compound  space group  system  theory  remark  result
clean (0001) surface of ruthenium  -  surface Ru atom (bonded to 2 H and 9 Ru; 0.1 Å above the adsorbate-free surface's top heavy atom) beside intact adsorbed H2, surface coverage 0.99 nm⁻²  r2SCAN on r2SCAN+rVV10 geometries  partly dissociated, with a bond stretched by over 18%; at best metastable, as a reacted form is lower  initial-state Bader charge of Ru (no core hole) -0.03 e; Q_Bader of Ru (final state, incl. core-hole charge) -0.32 e
H-terminated Si0.5Ge0.5(100)-(2×1) (one H per dimer atom)  -  band of the symmetric Hf-Cl stretch of Cl bonded to Hf (one mode per cell) at the reacting site after the step Si-H* + HfCl4 → Si-HfCl3* + HCl, cell area 1.2 nm²  r2SCAN+rVV10  not checked against measurements; this method's intensities are noisy on Si and Ge, and weak ones by twofold or more; one random arrangement of the alloy; the product may have lower forms  per-cell infrared absorption intensity for light polarized normal to the surface 9.2 km/mol
V  Im-3m  slip by [001] on (110)  r2SCAN  -  slip vector magnitude 2.983 Å
cubic gold  Fm-3m, #225  substitutional Cd impurity (Cd_Au)  PBEsol  this method missed its lab check  elastic dipole P, with Pij = P δij (positive for expansion of the host) 2.0 eV
gas-phase reaction Zn(nPr)Cl → ZnCl + nPr  -  -  a collision-limit estimate on r2SCAN-D4//PBE0-D3(BJ)  not checked against measurements  maximum possible log10 k∞ at 200 °C, k∞ in s⁻¹ -11.4; maximum possible log10 k∞ at 300 °C, k∞ in s⁻¹ -6.2; maximum possible log10 k∞ at 400 °C, k∞ in s⁻¹ -2.5
SrCu4As2  R-3m  r2SCAN structure  r2SCAN + Boltzmann transport with a constant mean free path  not checked against measurements  [ρ(B) − ρ(0)]/ρ(0) (orbital, B ⊥ J, mean of three axes, Bλ = 100 T nm) 0.94 %; [ρ(B) − ρ(0)]/ρ(0) (orbital, B ⊥ J, mean of three axes, Bλ = 1000 T nm) 39 %; longitudinal orbital MR ratio [ρ(B) − ρ(0)]/ρ(0) at Bℓ = 100 T nm, three-axis mean 0.50 %; longitudinal orbital MR ratio [ρ(B) − ρ(0)]/ρ(0) at Bℓ = 1000 T nm, three-axis mean 20 %
amorphous HfO2 with 6.7 OH/nm²  -  MoCl5 adsorbed, 1.19 nm² supercell  HSE06-D3(BJ)//r2SCAN+rVV10  not checked against measurements; includes a rearrangement of the surface; one patch of a glass that a learned potential made  E_ads of the molecule (negative = bound) -3.10 eV
the gas-phase reaction Al(C2H5)2(dmap) → Al(C2H5)(dmap) + C2H5  -  dmap: 1-dimethylamino-2-propoxide  r2SCAN-D4//PBE0-D3(BJ)  not checked against measurements  enthalpy change for the reaction at 298 K 306.0 kJ/mol